DFT results

CH2CHCH2* → CH2CH* + CH2* on Co/Si-terminated CoSi(100) by rev-vdW-DF2 (remark: not checked against measurements) → reaction energy (each species adsorbed separately) 0.40 eV
hydroxyl-terminated α-Al2O3(0001), 15.3 bridging OH per nm², reaction O-AlMe2* + O3 → O-AlMe(OOOMe)* (oxidant's insertion; following O-H* + AlMe3 → O-AlMe2* + CH4; the grafted Al is bonded to one O and one OH of the surface), 1.37 nm² supercell by ωB97M-V//r²SCAN+rVV10 (remark: not checked against measurements) → reaction energy (from the separated reactants to the product) -3.76 eV, reaction energy (from the separated reactants to the product, at the best site found) -4.05 eV
the reaction CH3C(CH2)CC(CH2)CH3* + O* → CH3C(CH)CC(CH2)CH3* + OH* on Ru(10-11) by r²SCAN+rVV10//rev-vdW-DF2 (remark: not checked against measurements) → reaction energy (each species adsorbed separately) -0.06 eV
SiBrCl2(ads) → SiBrCl(ads) + Cl(ads) on Si-terminated tetragonal MoSi2(112) by rev-vdW-DF2 (remark: not checked against measurements) → reaction energy (each species adsorbed separately) -0.34 eV